Simulation summary

hybrid DFT (HSE06) run on W on Hf's site near the interface of monoclinic HfO2(001) on amorphous SiO2, in monoclinic HfO2, 1.1 Å from interface 2, at a 7-O coordinated site (remark: one site in one model; one charge is only metastable; includes a wider rearrangement of the stack; this method missed its lab check) finished: ε(-2/-3) − E_VBM (monoclinic HfO2) = 5.74 eV, (-2/-3) charge transition level below the CBM of monoclinic HfO2 = -0.06 eV, -2/-3 CTL referenced to the VBM of amorphous SiO2 = 6.35 eV, E_C − E_t (-2/-3, a-SiO2) = 1.12 eV